Computed values

compound  case  theory  remark  initial-state O 1s core-level shift (CLS) from the mean O binding energy in the defect-free film [eV]  ΔE_B(O 1s, initial state) with respect to the same site in the defect-free cell [eV]
amorphous In-Ga oxide (In:Ga = 3:1)  O atom (bonded to 3 In and 1 Ga; 2.61 Å from the defect) at an O vacancy holding one H (charge -1; as H on metal; the missing O was bonded to 3 In and 1 Ga; nearest metals Ga at 1.3 Å, In at 1.7 Å, In at 2.6 Å, In at 2.6 Å and In at 3.7 Å)  DFT-r2SCAN  not checked against measurements; a learned potential made the glass; metals trap two of the electrons, and in HSE06 such forms are almost never as stable as charge +1; without the cell's charged background, about 0.2 eV higher per unit of positive charge; with the core hole its sign may differ  -0.11  -0.20
a-InGaZnO₄  O atom (bonded to 1 In, 1 Ga and 1 Zn; 3.01 Å from the defect) at an O vacancy (charge 0; the missing O was bonded to 3 In and 1 Ga; nearest metals Ga at 1.4 Å, In at 1.9 Å, In at 2.2 Å, In at 2.6 Å and Ga at 3.4 Å)  DFT-r2SCAN  not checked against measurements; a learned potential made the glass; with the core hole its sign may differ  -0.20  0.13
amorphous multicomponent oxide with In, Ga and Zn cations in a mole ratio of 1:2:1  O atom (bonded to 1 In, 1 Ga and 2 Zn; 2.78 Å from the defect) at an O vacancy (charge +2; the missing O was bonded to 3 Ga; nearest metals Ga at 2.0 Å, Ga at 2.1 Å, Ga at 2.2 Å, Zn at 2.7 Å and Zn at 3.1 Å)  DFT-r2SCAN  not checked against measurements; a learned potential made the glass; without the cell's charged background, about 0.2 eV higher per unit of positive charge; with the core hole its sign may differ  0.36  0.24
amorphous multicomponent oxide with In, Ga and Zn cations in a mole ratio of 2:1:2  O atom (bonded to 1 In and 3 Zn; 3.66 Å from the defect) at an O vacancy holding one H (charge +1; as H on metal; the missing O was bonded to 2 In and 2 Zn; nearest metals In at 2.1 Å, In at 2.3 Å, Zn at 2.5 Å, Zn at 3.1 Å and In at 3.7 Å)  DFT-r2SCAN  not checked against measurements; a learned potential made the glass; without the cell's charged background, about 0.2 eV higher per unit of positive charge; with the core hole its sign may differ  0.17  0.35
amorphous multicomponent oxide with In, Ga and Zn cations in a mole ratio of 1:3:6  O atom (bonded to 1 Ga and 3 Zn; 2.78 Å from the defect) at an O vacancy holding one H (charge +1; as H on metal; the missing O was bonded to 2 Ga and 1 Zn; nearest metals Ga at 1.8 Å, Zn at 2.3 Å, Ga at 2.3 Å, Zn at 3.1 Å and Ga at 3.1 Å)  DFT-r2SCAN  not checked against measurements; a learned potential made the glass; without the cell's charged background, about 0.2 eV higher per unit of positive charge; with the core hole its sign may differ  0.18  -0.02
amorphous multicomponent oxide with In, Ga and Zn cations in a mole ratio of 1:1:2  O atom (bonded to 2 In and 1 Zn; to 2 In and 2 Zn without the defect; 2.81 Å from the defect) at an O vacancy (charge +2; the missing O was bonded to 1 In, 1 Ga and 2 Zn; nearest metals Zn at 2.4 Å, In at 2.4 Å, Zn at 2.6 Å, Ga at 2.8 Å and Ga at 3.6 Å)  DFT-r2SCAN  not checked against measurements; a learned potential made the glass; includes a lasting rearrangement of the glass; without the cell's charged background, about 0.2 eV higher per unit of positive charge; with the core hole its sign may differ  -0.37  -0.19
amorphous In-Ga oxide (In:Ga = 1:5)  O atom (bonded to 1 In and 2 Ga; 3.50 Å from the defect) at interstitial H (charge -1; as H on metal; nearest metals Ga at 1.6 Å, Ga at 2.0 Å, Ga at 2.4 Å, In at 3.1 Å and Ga at 3.2 Å)  DFT-r2SCAN  not checked against measurements; a learned potential made the glass; usually not the lowest form at this charge; without the cell's charged background, about 0.2 eV higher per unit of positive charge; with the core hole its sign may differ  -0.13  -0.21
amorphous indium-zinc oxide (5:1 In:Zn)  O atom (bonded to 3 In and 1 Zn; 2.70 Å from the defect) at an O vacancy (charge +2; the missing O was bonded to 4 In; nearest metals In at 2.3 Å, In at 2.5 Å, In at 2.6 Å, In at 2.7 Å and Zn at 3.2 Å)  DFT-r2SCAN  not checked against measurements; a learned potential made the glass; without the cell's charged background, about 0.2 eV higher per unit of positive charge; with the core hole its sign may differ  0.46  -0.08
amorphous indium-zinc oxide (1:5 In:Zn)  O atom (bonded to 1 In and 3 Zn; 3.12 Å from the defect) at interstitial H (charge -1; as H on metal; nearest metals Zn at 1.6 Å, In at 2.1 Å, Zn at 2.6 Å, Zn at 3.2 Å and Zn at 3.2 Å)  DFT-r2SCAN  not checked against measurements; a learned potential made the glass; usually not the lowest form at this charge; without the cell's charged background, about 0.2 eV higher per unit of positive charge; with the core hole its sign may differ  0.13  -0.04
amorphous multicomponent oxide with In, Ga and Zn cations in a mole ratio of 3:1:1  O atom (bonded to 3 In; 3.92 Å from the defect) at an O vacancy (charge +2; the missing O was bonded to 3 In; nearest metals In at 2.6 Å, In at 2.6 Å, In at 2.7 Å, In at 3.1 Å and In at 3.5 Å)  DFT-r2SCAN  not checked against measurements; a learned potential made the glass; without the cell's charged background, about 0.2 eV higher per unit of positive charge; with the core hole its sign may differ  -0.17  0.25
amorphous multicomponent oxide with In, Ga and Zn cations in a mole ratio of 2:1:1  O atom (bonded to 2 In and 1 Ga; 2.39 Å from the defect) at interstitial H (charge +1; as a hydroxyl; nearest metals In at 2.6 Å, In at 2.7 Å, In at 2.7 Å, Zn at 2.8 Å and Ga at 3.2 Å)  DFT-r2SCAN  not checked against measurements; a learned potential made the glass; without the cell's charged background, about 0.2 eV higher per unit of positive charge; with the core hole its sign may differ  0.03  0.33
amorphous multicomponent oxide with In, Ga and Zn cations in a mole ratio of 4:2:3  O atom (bonded to 1 In and 2 Ga; 2.89 Å from the defect) at an O vacancy holding one H (charge +1; as H on metal; the missing O was bonded to 2 In and 2 Ga; nearest metals Ga at 1.8 Å, Ga at 2.1 Å, In at 2.5 Å, In at 2.5 Å and Zn at 3.2 Å)  DFT-r2SCAN  not checked against measurements; a learned potential made the glass; without the cell's charged background, about 0.2 eV higher per unit of positive charge; with the core hole its sign may differ  0.23  0.13
amorphous multicomponent oxide with In, Ga and Zn cations in a mole ratio of 1:4:1  O atom (bonded to 2 Ga and 1 Zn; to 1 In, 1 Ga and 2 Zn without the defect; 3.60 Å from the defect) at an O vacancy (charge 0; the missing O was bonded to 1 In and 2 Ga; nearest metals In at 1.1 Å, Ga at 1.5 Å, Ga at 3.2 Å, Ga at 3.3 Å and Ga at 3.4 Å)  DFT-r2SCAN  not checked against measurements; a learned potential made the glass; includes a lasting rearrangement of the glass; with the core hole its sign may differ  0.06  -0.03
amorphous Ga-Zn oxide (Ga:Zn = 1:2)  O atom (neighbours Zn at 1.97 Å (which has 4 O), Zn at 1.99 Å (4 O), Ga at 2.06 Å (5 O), Zn at 2.11 Å (5 O); 2.62 Å from the defect) at an O vacancy (charge +2; the missing O was bonded to 4 Zn; nearest metals Zn at 2.2 Å, Zn at 2.6 Å, Zn at 3.0 Å, Ga at 3.1 Å and Zn at 3.2 Å)  DFT-r2SCAN  not checked against measurements; a learned potential made the glass; without the cell's charged background, about 0.2 eV higher per unit of positive charge; with the core hole its sign may differ  0.24  0.60
a-Ga₂O₃  O atom (bonded to 3 Ga; 3.22 Å from the defect) at interstitial H (charge +1; as a hydroxyl; nearest metals Ga at 2.3 Å, Ga at 2.4 Å, Ga at 2.5 Å, Ga at 2.7 Å and Ga at 3.1 Å)  DFT-r2SCAN  not checked against measurements; a learned potential made the glass; without the cell's charged background, about 0.2 eV higher per unit of positive charge; with the core hole its sign may differ  -0.01  0.52
amorphous indium-zinc oxide (2:1 In:Zn)  O atom (bonded to 5 In; 3.69 Å from the defect) at interstitial H (charge -1; as a hydroxyl; nearest metals Zn at 2.5 Å, Zn at 2.6 Å, In at 2.6 Å, In at 2.6 Å and In at 2.8 Å)  DFT-r2SCAN  not checked against measurements; a learned potential made the glass; it may ionize in a larger cell; metals trap two of the electrons, and in HSE06 such forms are almost never as stable as charge +1; includes a lasting rearrangement of the glass; without the cell's charged background, about 0.2 eV higher per unit of positive charge; with the core hole its sign may differ  0.05  0.09